Relaxed structures from a DFT study of these cases:
- N on Ge's site with added H near the interface of pseudomorphic Si0.5Ge0.5 on Si(001)
- N on Ge's site near the interface of pseudomorphic Si0.5Ge0.5 on Si(001)

They can include metastable forms and reference structures, such as a clean host or a free molecule. Learned potentials proposed many of the starting structures, and made any amorphous part.

A periodic cell (Ge59NSi180, charge -1), relaxed in HSE06:
240
Lattice="12.174 0 0 0 12.174 0 0 0 33.1968" pbc="T T T"
Ge 7.915 0.575 0.702
Si 11.598 1.795 0.686
Si 3.049 2.998 0.747
Si 6.676 4.246 0.677
Ge 10.35 5.448 0.673
Ge 1.841 6.647 0.724
Si 5.472 7.948 0.694
Ge 9.126 9.141 0.706
Ge 0.639 10.287 0.715
Si 4.276 11.552 0.739
Si 3.657 1.18 2.131
Ge 7.254 2.433 2.119
Ge 11.003 3.605 2.111
Si 2.421 4.793 2.126
Ge 6.078 6.088 2.06
Ge 9.794 7.292 2.138
Si 1.244 8.468 2.142
Si 4.906 9.74 2.108
Si 8.493 10.935 2.136
Ge 0.033 12.169 2.129
Si 1.871 0.575 3.541
Si 5.452 1.764 3.533
Ge 9.134 3.013 3.537
Si 0.637 4.227 3.535
Ge 4.239 5.449 3.518
Ge 7.907 6.696 3.536
Si 11.648 7.843 3.529
Ge 3.08 9.112 3.53
Si 6.701 10.328 3.521
Ge 10.327 11.523 3.53
Si 0.037 6.032 4.905
Si 3.674 7.272 4.94
Si 7.297 8.523 4.912
Ge 11.002 9.655 4.925
Si 2.474 10.954 4.931
Si 6.101 12.138 4.902
Ge 9.732 1.182 5.011
Ge 1.233 2.396 4.962
Ge 4.873 3.593 4.964
Ge 8.51 4.844 4.985
Si 7.855 0.584 6.348
Ge 1.856 6.623 6.335
Ge 5.512 7.855 6.34
Ge 9.131 9.036 6.344
Si 4.294 11.552 6.274
Si 11.586 1.778 6.396
Si 3.049 3.022 6.384
Si 6.702 4.186 6.378
Ge 10.413 5.433 6.372
Ge 0.652 10.346 6.369
Ge 3.689 1.166 7.734
Si 7.278 2.386 7.742
Ge 4.868 9.745 7.723
Ge 8.561 10.943 7.726
Si 11.007 3.585 7.758
Si 2.471 4.815 7.77
Ge 6.139 5.999 7.823
Si 9.737 7.226 7.794
Ge 1.188 8.443 7.808
Si 0.025 12.159 7.785
Si 1.855 0.566 9.129
Ge 9.153 2.939 9.114
Si 10.399 11.484 9.13
Si 5.491 1.838 9.158
Ge 0.662 4.16 9.194
Si 4.258 5.409 9.169
Si 8 6.616 9.221
Ge 3.045 9.118 9.201
Ge 6.719 10.341 9.175
Ge 11.509 7.779 9.287
Si 2.417 10.977 10.539
Ge 6.15 0.057 10.601
Ge 9.855 1.117 10.559
Si 1.259 2.295 10.558
Si 4.818 3.608 10.554
Ge 8.609 4.762 10.646
Ge 3.664 7.229 10.597
Ge 7.332 8.461 10.591
Si 10.929 9.707 10.565
Si 0.016 5.914 10.698
Si 3.006 3.027 11.94
Ge 0.58 10.399 11.938
Si 8.013 0.63 11.993
Ge 11.564 2.074 12.005
Ge 6.652 4.199 11.964
Si 1.816 6.623 11.986
Si 5.488 7.868 11.982
Si 9.142 9.155 11.978
Ge 4.229 11.616 11.952
Ge 10.439 5.248 12.281
Si 12.156 0.108 13.272
Ge 1.186 8.496 13.333
Ge 4.886 9.733 13.337
Si 3.711 1.298 13.352
Si 7.537 2.492 13.368
Si 2.22 4.776 13.358
Ge 5.979 6.044 13.428
Ge 9.67 7.298 13.399
Si 8.594 10.988 13.358
N 10.758 4.214 13.952
Ge 1.825 0.662 14.691
Ge 5.602 1.897 14.745
Si 9.384 3.35 14.681
Si 0.217 4.312 14.653
Si 10.409 11.634 14.711
Si 4.067 5.419 14.774
Si 7.839 6.687 14.809
Ge 11.508 7.992 14.822
Ge 3.041 9.095 14.78
Ge 6.741 10.414 14.755
Ge 9.776 1.355 16.046
Ge 1.101 2.535 16.075
Si 6.097 0.05 16.172
Si 4.844 3.692 16.151
Si 8.495 4.914 16.181
Ge 12.153 6.108 16.199
Si 3.623 7.258 16.178
Ge 7.292 8.537 16.191
Si 10.938 9.863 16.17
Ge 2.428 10.998 16.167
Si 7.925 0.692 17.482
Si 3.001 3.097 17.481
Si 6.661 4.304 17.522
Si 5.427 7.918 17.548
Si 9.15 9.193 17.549
Si 4.281 11.613 17.54
Si 11.547 1.855 17.567
Si 10.292 5.521 17.575
Si 1.826 6.723 17.577
Si 0.579 10.393 17.558
Si 12.158 0.036 18.923
Si 3.615 1.268 18.868
Si 7.282 2.478 18.88
Si 10.927 3.686 18.913
Si 2.431 4.888 18.909
Si 6.074 6.116 18.911
Si 9.732 7.36 18.921
Si 1.199 8.56 18.909
Si 4.849 9.769 18.894
Si 8.519 11.031 18.873
Si 5.451 1.864 20.237
Si 6.691 10.387 20.236
Si 1.819 0.641 20.264
Si 9.103 3.073 20.265
Si 0.594 4.284 20.263
Si 4.253 5.498 20.273
Si 7.9 6.738 20.267
Si 11.56 7.941 20.281
Si 3.028 9.169 20.266
Si 10.33 11.6 20.271
Si 6.064 0.031 21.602
Si 9.717 1.248 21.63
Si 1.205 2.461 21.627
Si 4.863 3.674 21.629
Si 8.509 4.903 21.625
Si 12.17 6.109 21.631
Si 3.641 7.333 21.621
Si 7.293 8.565 21.62
Si 10.942 9.77 21.631
Si 2.423 10.989 21.63
Si 7.891 0.627 22.979
Si 11.552 1.847 22.987
Si 3.035 3.063 22.986
Si 6.69 4.282 22.989
Si 10.341 5.497 22.987
Si 1.822 6.717 22.989
Si 5.47 7.94 22.98
Si 9.12 9.151 22.99
Si 0.597 10.374 22.989
Si 4.254 11.588 22.983
Si 3.645 1.236 24.347
Si 7.297 2.451 24.348
Si 2.431 4.888 24.349
Si 6.08 6.109 24.345
Si 9.731 7.321 24.35
Si 1.207 8.542 24.348
Si 4.86 9.759 24.346
Si 8.507 10.976 24.347
Si 12.162 0.021 24.352
Si 10.949 3.67 24.351
Si 1.82 0.624 25.708
Si 5.473 1.836 25.709
Si 9.127 3.049 25.712
Si 0.605 4.275 25.711
Si 4.259 5.489 25.709
Si 7.909 6.703 25.711
Si 11.559 7.926 25.712
Si 3.037 9.143 25.706
Si 6.687 10.355 25.71
Si 10.336 11.577 25.711
Si 6.081 0.006 27.07
Si 9.735 1.224 27.078
Si 1.216 2.448 27.072
Si 4.869 3.659 27.072
Si 8.518 4.872 27.074
Si 12.17 6.098 27.075
Si 3.645 7.312 27.067
Si 7.299 8.526 27.072
Si 10.948 9.749 27.074
Si 2.43 10.968 27.066
Si 7.907 0.606 28.435
Si 11.569 1.827 28.435
Si 3.046 3.047 28.434
Si 6.696 4.254 28.438
Si 10.347 5.476 28.436
Si 1.826 6.7 28.436
Si 5.473 7.905 28.428
Si 9.124 9.131 28.437
Si 0.61 10.354 28.429
Si 4.257 11.566 28.43
Si 0.014 0.002 29.798
Si 3.651 1.215 29.794
Si 7.299 2.423 29.804
Si 10.961 3.647 29.8
Si 2.441 4.872 29.796
Si 6.079 6.077 29.794
Si 9.731 7.299 29.795
Si 1.22 8.53 29.793
Si 4.868 9.732 29.783
Si 8.519 10.958 29.801
Si 11.566 7.907 31.143
Si 10.361 11.562 31.149
Si 1.842 0.595 31.172
Si 5.468 1.815 31.168
Si 9.134 3.024 31.157
Si 0.625 4.242 31.157
Si 4.263 5.467 31.172
Si 7.901 6.684 31.156
Si 3.053 9.124 31.156
Si 6.686 10.338 31.151
Si 9.773 1.206 32.522
Si 1.242 2.421 32.538
Si 4.846 3.631 32.542
Si 8.487 4.84 32.504
Si 0.011 6.077 32.486
Si 3.674 7.306 32.523
Si 7.283 8.51 32.512
Si 10.966 9.732 32.499
Si 2.481 10.944 32.533
Si 6.06 12.15 32.518

A periodic cell (Ge59HNSi180, charge -2), relaxed in r2SCAN:
241
Lattice="12.174 0 0 0 12.174 0 0 0 33.1968" pbc="T T T"
Ge 7.91 0.599 0.7
Si 11.59 1.823 0.688
Si 3.044 3.029 0.738
Si 6.673 4.265 0.682
Ge 10.343 5.473 0.683
Ge 1.832 6.674 0.725
Si 5.465 7.967 0.695
Ge 9.121 9.162 0.709
Ge 0.626 10.317 0.709
Si 4.268 11.577 0.732
Ge 0.026 0.027 2.122
Si 3.654 1.214 2.115
Ge 7.253 2.454 2.119
Ge 10.996 3.631 2.115
Si 2.413 4.822 2.121
Ge 6.072 6.11 2.057
Ge 9.782 7.319 2.143
Si 1.225 8.502 2.13
Si 4.892 9.766 2.098
Si 8.486 10.962 2.127
Si 1.868 0.625 3.518
Si 5.446 1.791 3.521
Ge 9.126 3.045 3.534
Si 0.627 4.264 3.532
Ge 4.229 5.482 3.506
Ge 7.892 6.729 3.535
Si 11.636 7.883 3.525
Ge 3.055 9.158 3.508
Si 6.688 10.361 3.503
Ge 10.317 11.562 3.513
Ge 4.864 3.621 4.941
Si 0.026 6.072 4.899
Si 3.643 7.318 4.9
Si 7.278 8.565 4.897
Ge 10.995 9.707 4.907
Si 2.475 11.015 4.901
Si 6.088 12.164 4.891
Ge 9.723 1.212 5
Ge 1.226 2.433 4.95
Ge 8.496 4.878 4.975
Si 7.841 0.615 6.329
Ge 1.852 6.669 6.319
Ge 5.461 7.92 6.293
Ge 9.116 9.096 6.31
Ge 0.653 10.432 6.32
Si 4.282 11.592 6.272
Si 11.575 1.821 6.378
Si 3.047 3.056 6.365
Si 6.679 4.226 6.356
Ge 10.395 5.483 6.356
Ge 3.676 1.206 7.729
Si 7.253 2.416 7.714
Si 10.991 3.629 7.731
Si 2.473 4.851 7.745
Ge 6.067 6.065 7.744
Si 9.717 7.298 7.75
Ge 1.21 8.547 7.729
Ge 4.85 9.786 7.727
Ge 8.548 10.988 7.72
Si 0.011 0.037 7.779
Si 1.84 0.618 9.132
Ge 9.114 3.016 9.066
Ge 0.645 4.24 9.143
Si 7.905 6.713 9.096
Si 10.377 11.555 9.132
Si 5.48 1.874 9.155
Si 4.251 5.439 9.163
Ge 11.534 7.927 9.157
Ge 3.027 9.15 9.205
Ge 6.707 10.384 9.172
Ge 9.798 1.2 10.53
Si 1.261 2.386 10.53
Ge 8.524 4.907 10.467
Si 12.164 6.083 10.511
Si 10.914 9.764 10.549
Si 2.399 11.015 10.546
Ge 6.138 0.093 10.599
Si 4.838 3.642 10.569
Ge 3.63 7.24 10.605
Ge 7.311 8.495 10.573
Si 3.014 3.046 11.95
Ge 6.718 4.224 11.947
Ge 10.421 5.294 11.886
Si 8.003 0.652 12.001
Ge 11.572 2.047 11.955
Si 1.752 6.608 11.959
Si 5.477 7.869 11.97
Si 9.139 9.153 11.967
Ge 0.562 10.424 11.951
Ge 4.229 11.622 11.953
Si 12.149 0.122 13.322
Ge 9.687 7.218 13.277
Ge 1.178 8.489 13.317
Ge 4.884 9.727 13.332
Si 8.592 10.986 13.338
Si 3.718 1.299 13.357
Si 7.585 2.507 13.397
H 10.831 3.98 13.42
Si 2.177 4.756 13.382
Ge 5.983 6.037 13.415
N 10.957 3.617 14.393
Ge 1.853 0.639 14.715
Ge 5.626 1.885 14.743
Ge 6.752 10.385 14.746
Si 10.4 11.581 14.733
Si 4.067 5.398 14.762
Si 7.884 6.638 14.758
Ge 11.491 7.913 14.769
Ge 3.041 9.066 14.768
Si 9.37 3.126 14.944
Si 0.364 4.154 14.916
Si 10.945 9.778 16.149
Si 6.103 0.016 16.171
Ge 9.742 1.172 16.215
Ge 1.229 2.418 16.248
Si 4.858 3.671 16.155
Si 8.503 4.89 16.208
Ge 12.168 6.088 16.226
Si 3.633 7.234 16.171
Ge 7.321 8.484 16.16
Ge 2.436 10.953 16.17
Si 6.668 4.28 17.539
Si 5.45 7.885 17.533
Si 9.154 9.146 17.549
Si 4.29 11.574 17.542
Si 7.882 0.591 17.581
Si 11.566 1.786 17.629
Si 3.094 3.043 17.578
Si 10.307 5.491 17.598
Si 1.845 6.702 17.589
Si 0.58 10.344 17.55
Si 3.67 1.207 18.926
Si 7.287 2.446 18.905
Si 10.941 3.648 18.933
Si 2.448 4.865 18.931
Si 6.078 6.09 18.922
Si 9.739 7.327 18.938
Si 1.214 8.531 18.923
Si 4.867 9.728 18.893
Si 8.512 10.943 18.93
Si 0 12.142 18.96
Si 1.838 0.598 20.288
Si 5.483 1.826 20.289
Si 9.113 3.041 20.282
Si 0.608 4.256 20.278
Si 4.263 5.48 20.294
Si 7.905 6.707 20.282
Si 11.57 7.915 20.292
Si 3.044 9.143 20.274
Si 6.686 10.327 20.277
Si 10.335 11.551 20.299
Si 9.728 1.214 21.644
Si 1.218 2.43 21.639
Si 8.515 4.874 21.638
Si 0.003 6.083 21.643
Si 3.649 7.313 21.641
Si 6.089 12.164 21.637
Si 4.87 3.651 21.651
Si 7.295 8.518 21.654
Si 10.952 9.732 21.658
Si 2.442 10.955 21.653
Si 7.909 0.599 23.006
Si 11.562 1.825 22.998
Si 3.04 3.044 23.004
Si 6.696 4.262 23.007
Si 10.346 5.476 22.999
Si 1.826 6.699 23.003
Si 5.471 7.913 23.011
Si 9.126 9.123 23.013
Si 0.609 10.35 23.008
Si 4.267 11.565 23.008
Si 12.171 0.003 24.365
Si 3.653 1.219 24.363
Si 7.304 2.431 24.362
Si 10.955 3.651 24.36
Si 2.434 4.871 24.362
Si 6.084 6.085 24.367
Si 9.738 7.297 24.368
Si 1.215 8.522 24.366
Si 4.87 9.739 24.369
Si 8.521 10.952 24.37
Si 1.825 0.613 25.721
Si 5.478 1.826 25.723
Si 9.131 3.039 25.723
Si 0.606 4.266 25.721
Si 4.259 5.475 25.725
Si 7.912 6.69 25.728
Si 11.563 7.913 25.728
Si 3.041 9.132 25.723
Si 6.695 10.344 25.729
Si 10.347 11.565 25.727
Si 6.085 -0.001 27.084
Si 9.739 1.217 27.088
Si 1.218 2.441 27.082
Si 4.871 3.65 27.086
Si 8.521 4.863 27.087
Si 12.173 6.089 27.088
Si 3.649 7.303 27.081
Si 7.304 8.518 27.087
Si 10.954 9.74 27.088
Si 2.433 10.96 27.08
Si 7.909 0.609 28.445
Si 11.569 1.829 28.444
Si 3.044 3.047 28.445
Si 6.696 4.255 28.449
Si 10.346 5.477 28.446
Si 1.827 6.7 28.446
Si 5.475 7.907 28.44
Si 9.127 9.132 28.449
Si 0.611 10.354 28.441
Si 4.258 11.567 28.442
Si 0.011 0.006 29.805
Si 3.649 1.218 29.802
Si 7.3 2.428 29.812
Si 10.96 3.651 29.808
Si 2.44 4.875 29.806
Si 6.082 6.081 29.803
Si 9.731 7.302 29.806
Si 1.219 8.531 29.802
Si 4.868 9.735 29.793
Si 8.519 10.961 29.808
Si 1.836 0.608 31.177
Si 5.465 1.828 31.171
Si 9.132 3.038 31.165
Si 0.619 4.256 31.164
Si 4.262 5.48 31.176
Si 7.9 6.696 31.166
Si 11.563 7.918 31.152
Si 3.049 9.135 31.163
Si 6.685 10.35 31.158
Si 10.356 11.575 31.156
Si 9.769 1.223 32.526
Si 1.236 2.438 32.54
Si 4.848 3.649 32.543
Si 8.487 4.855 32.514
Si 0.005 6.092 32.496
Si 3.668 7.319 32.527
Si 7.28 8.524 32.519
Si 10.958 9.746 32.501
Si 2.472 10.96 32.534
Si 6.058 12.167 32.52

A periodic cell (Ge59HNSi180, charge -2), relaxed in r2SCAN:
241
Lattice="12.174 0 0 0 12.174 0 0 0 33.1968" pbc="T T T"
Ge 7.907 0.599 0.701
Si 11.588 1.821 0.688
Si 3.043 3.028 0.738
Si 6.673 4.265 0.681
Ge 10.343 5.472 0.681
Ge 1.832 6.673 0.725
Si 5.465 7.965 0.696
Ge 9.118 9.161 0.71
Ge 0.624 10.315 0.71
Si 4.267 11.575 0.732
Ge 0.024 0.025 2.123
Si 3.654 1.213 2.115
Ge 7.251 2.455 2.12
Ge 10.994 3.629 2.115
Si 2.412 4.821 2.123
Ge 6.071 6.108 2.059
Ge 9.781 7.316 2.141
Si 1.224 8.5 2.129
Si 4.892 9.764 2.099
Si 8.483 10.962 2.129
Si 1.868 0.622 3.518
Si 5.443 1.794 3.524
Ge 9.125 3.044 3.537
Si 0.625 4.262 3.533
Ge 4.227 5.481 3.509
Ge 7.893 6.723 3.534
Si 11.635 7.879 3.524
Ge 3.054 9.153 3.507
Si 6.686 10.36 3.508
Ge 10.316 11.557 3.515
Ge 4.86 3.623 4.948
Si 0.023 6.069 4.901
Si 3.64 7.314 4.904
Si 7.276 8.558 4.895
Ge 10.991 9.7 4.907
Si 2.473 11.01 4.9
Si 6.089 12.168 4.895
Ge 9.722 1.21 5.001
Ge 1.225 2.429 4.95
Ge 8.496 4.875 4.98
Si 7.844 0.618 6.335
Ge 1.847 6.667 6.321
Ge 5.462 7.91 6.294
Ge 9.114 9.079 6.309
Ge 0.654 10.416 6.319
Si 4.282 11.587 6.27
Si 11.575 1.816 6.379
Si 3.038 3.059 6.371
Si 6.678 4.226 6.362
Ge 10.395 5.48 6.362
Ge 3.686 1.206 7.723
Si 7.264 2.423 7.725
Si 10.992 3.622 7.736
Ge 1.196 8.533 7.741
Ge 4.849 9.78 7.72
Ge 8.537 10.968 7.708
Si 0.012 0.025 7.769
Si 2.459 4.854 7.756
Ge 6.073 6.063 7.756
Si 9.716 7.291 7.763
Si 1.853 0.593 9.113
Ge 9.119 3.042 9.088
Si 7.914 6.692 9.118
Si 10.375 11.514 9.105
Si 5.484 1.875 9.156
Ge 0.625 4.256 9.165
Si 4.245 5.442 9.161
Ge 11.532 7.891 9.186
Ge 3.028 9.142 9.196
Ge 6.702 10.372 9.171
Ge 9.746 1.15 10.478
Si 1.315 2.384 10.491
Ge 8.583 4.928 10.533
Si 2.406 11.003 10.543
Ge 6.133 0.085 10.593
Si 4.842 3.65 10.562
Si 12.106 6.058 10.584
Ge 3.627 7.243 10.604
Ge 7.311 8.487 10.576
Si 10.911 9.746 10.554
Ge 11.639 1.78 11.825
Ge 6.717 4.233 11.935
Ge 0.573 10.399 11.948
Si 7.985 0.656 12.007
Si 3.027 3.059 11.955
Si 1.75 6.609 11.951
Si 5.473 7.869 11.972
Si 9.133 9.152 11.977
Ge 4.228 11.622 11.954
Ge 10.443 5.209 12.087
H 11.177 3.153 12.368
Ge 9.688 7.233 13.299
Ge 1.179 8.478 13.325
Ge 4.884 9.729 13.334
Si 8.582 10.989 13.339
Si 12.17 0.053 13.384
Si 3.723 1.302 13.356
Si 7.586 2.526 13.386
Si 2.181 4.772 13.378
Ge 5.986 6.04 13.416
N 10.966 3.622 14.514
Ge 1.871 0.66 14.739
Ge 5.631 1.896 14.736
Si 4.069 5.404 14.758
Si 7.878 6.655 14.766
Ge 11.489 7.932 14.785
Ge 3.04 9.072 14.771
Ge 6.744 10.396 14.753
Si 10.368 11.59 14.757
Si 9.415 3.177 14.885
Si 0.313 4.167 14.868
Si 6.097 0.03 16.172
Ge 9.711 1.215 16.189
Ge 1.238 2.468 16.23
Si 4.86 3.678 16.154
Si 8.498 4.894 16.189
Ge 0.009 6.097 16.211
Si 3.634 7.238 16.172
Ge 7.315 8.497 16.164
Si 10.94 9.792 16.162
Ge 2.437 10.959 16.176
Si 6.672 4.289 17.531
Si 5.449 7.891 17.535
Si 4.29 11.582 17.546
Si 7.883 0.593 17.578
Si 11.563 1.804 17.587
Si 3.101 3.046 17.578
Si 10.311 5.496 17.57
Si 1.844 6.713 17.588
Si 9.15 9.15 17.555
Si 0.577 10.359 17.556
Si 3.673 1.216 18.93
Si 7.286 2.451 18.898
Si 10.941 3.655 18.91
Si 2.451 4.872 18.925
Si 6.077 6.093 18.921
Si 9.741 7.321 18.927
Si 1.214 8.541 18.923
Si 4.866 9.735 18.895
Si 8.508 10.95 18.931
Si 12.169 12.17 18.944
Si 1.834 0.608 20.282
Si 5.488 1.831 20.289
Si 9.117 3.048 20.269
Si 0.604 4.262 20.265
Si 4.261 5.487 20.293
Si 7.907 6.71 20.276
Si 11.567 7.919 20.286
Si 3.042 9.152 20.276
Si 6.685 10.331 20.28
Si 10.337 11.562 20.29
Si 9.728 1.223 21.637
Si 1.215 2.44 21.632
Si 4.87 3.657 21.648
Si 8.516 4.876 21.631
Si 0.003 6.087 21.635
Si 3.648 7.319 21.639
Si 10.951 9.74 21.649
Si 2.44 10.966 21.65
Si 6.09 12.17 21.639
Si 7.295 8.519 21.652
Si 7.912 0.605 23.003
Si 11.561 1.831 22.992
Si 3.039 3.049 22.999
Si 6.697 4.266 23.003
Si 10.346 5.48 22.993
Si 1.824 6.703 22.999
Si 5.47 7.916 23.009
Si 9.126 9.129 23.007
Si 0.607 10.354 23.003
Si 4.265 11.572 23.006
Si 12.17 0.007 24.36
Si 3.651 1.225 24.361
Si 7.304 2.435 24.36
Si 10.955 3.656 24.357
Si 2.433 4.875 24.359
Si 6.083 6.088 24.366
Si 9.738 7.302 24.363
Si 1.213 8.527 24.362
Si 4.869 9.744 24.366
Si 8.521 10.956 24.366
Si 1.824 0.617 25.719
Si 5.478 1.83 25.72
Si 9.131 3.043 25.72
Si 0.605 4.269 25.719
Si 4.258 5.477 25.723
Si 7.912 6.694 25.724
Si 11.562 7.917 25.724
Si 3.04 9.135 25.72
Si 6.695 10.348 25.725
Si 10.347 11.568 25.725
Si 6.084 0.003 27.08
Si 9.739 1.22 27.086
Si 1.217 2.444 27.08
Si 4.87 3.653 27.085
Si 8.521 4.866 27.084
Si 12.172 6.092 27.085
Si 3.648 7.306 27.078
Si 7.304 8.521 27.084
Si 10.954 9.743 27.086
Si 2.432 10.963 27.077
Si 7.907 0.611 28.443
Si 11.569 1.83 28.443
Si 3.043 3.048 28.443
Si 6.696 4.257 28.447
Si 10.346 5.478 28.445
Si 1.826 6.702 28.445
Si 5.474 7.909 28.437
Si 9.126 9.134 28.447
Si 0.61 10.355 28.44
Si 4.257 11.568 28.439
Si 0.01 0.007 29.804
Si 3.648 1.22 29.801
Si 7.299 2.43 29.811
Si 10.96 3.653 29.806
Si 2.439 4.876 29.804
Si 6.081 6.084 29.801
Si 9.73 7.304 29.804
Si 1.218 8.533 29.801
Si 4.867 9.736 29.791
Si 8.518 10.963 29.806
Si 1.835 0.608 31.176
Si 5.464 1.829 31.171
Si 9.132 3.038 31.163
Si 0.619 4.257 31.163
Si 4.261 5.481 31.175
Si 7.899 6.696 31.164
Si 11.562 7.919 31.151
Si 3.048 9.135 31.162
Si 6.684 10.35 31.157
Si 10.354 11.575 31.155
Si 9.767 1.223 32.527
Si 1.235 2.437 32.539
Si 4.846 3.65 32.543
Si 8.487 4.855 32.512
Si 0.005 6.092 32.495
Si 3.668 7.319 32.527
Si 7.279 8.524 32.518
Si 10.956 9.747 32.502
Si 2.471 10.959 32.535
Si 6.057 12.167 32.519
